DFT results

| Crystal | Space group | Case | Functional | Remark | net spin moment [μ_B/atom] | experimental value |
|---|---|---|---|---|---|---|
| tetragonal HfTiCoSi₂ | I4̄m2 | - | PW91 | - | 0.2 | - |
| tetragonal BaLaMn₂O₆ | P4/mmm | ferromagnetically ordered | DFT-PBEsol | - | 0.7 | BaLaMn2O6 (A-site ordered perovskite, tetragonal, P4/mmm): saturation moment per atom = 0.6 μB (in 5 T field, magnetization) |
| orthorhombic HfMoTi₂O₈ | Cmmm | - | DFT (r2SCAN) | - | 0.2 | - |
| orthorhombic KTiOTe | Pmm2 | under biaxial strain of +2% in the (010) plane, other dimensions fixed | DFT-PBE | - | 0.3 | - |
| SrFe2PbO6 | P4/mmm | - | DFT (LDA) | - | 0.7 | - |
| vanadium disulfide | - | nanosheet, lattice parameters set to SnS₂ values | DFT-PBEsol | - | 0.3 | - |
| rhombohedral CrZrCN | R3m | - | DFT (LDA) | not the ground state | 0.5 | - |
| trigonal MnBN₂ | P3̄m1 | P = 8 GPa | DFT (LDA) | doubtful | 0.0 | - |
| tetragonal Ni₄Ti₄Ge₇ | I4/mmm | - | DFT-PBE | - | 0.0 | - |
| orthorhombic Fe₂IrCo | Cmmm | - | DFT (r2SCAN) | - | 2.1 | - |
| tetragonal CoZnTe₂ | P4̄m2 | lattice parameters set to MnZnTe₂ values | WC | - | 0.0 | - |
| monoclinic Cr₃Se₄ | - | - | DFT-PBEsol | - | 1.4 | - |